Fe6CrMo2Mn3 (Immm) by GAM (remark: doubtful: it includes the strain energy of another functional's geometry) => ΔE<sub>mix</sub> vs. Fm-3m Fe<sub>2</sub>CrMn and Fm-3m Fe<sub>2</sub>MoMn 2.554 meV/atom